| compound | space group | system | functional | Seebeck coefficient at 900 K (doping 1e+18 per cm³) [μV/K] | Seebeck coefficient at 900 K (doping 1e+19 per cm³) [μV/K] | Seebeck coefficient at 900 K (doping 1e+20 per cm³) [μV/K] | Seebeck coefficient at 900 K (doping 1e+21 per cm³) [μV/K] |
|---|---|---|---|---|---|---|---|
| layered perovskite La₂Ag₂Ti₃O₁₀ | - | holes in the valence band | r2SCAN with spin–orbit coupling | 892 | 694 | 495 | 296 |
| AuBS2 | C2/c | holes | r2SCAN with spin–orbit coupling | 662 | 465 | 270 | 97 |